Computed values

bilayer of GaSe-type In2SSe (S-In-In-Se from the bottom) on GaSe-type In2SSe (Se-In-In-S from the bottom) midway between AbbA BaaB and AbbA CbbC stacking, anion positions in capital letters, lowest atomic plane first | HSE06-D3(BJ) on r²SCAN+rVV10 geometries (remark: not checked against measurements; sensitive to the layer spacing, which this method didn't relax) | energy relative to AbbA BaaB stacking: 29.47 meV per unit cell